compound; space group; system; theory; remark; result
FeCo2Ga; Fm-3m; Au substituting for Fe, 1 in 8; TM; doubtful: it includes the strain energy of another functional's geometry; substitution energy 1.71 eV
ZrCuNaTe3 (001); Pnma; slab thickness = 5.4 Å; HSE; -; calculated min. direct gap 1.238 eV